N adatom on Ru(0001) with 1.9 1,3-cyclohexadiene molecules per nm² preadsorbed, 1.59 nm² cell, chd: 1,3-cyclohexadiene; rev-vdW-DF2; d(N_ads–Ru_surf), shortest: 1.91 angstrom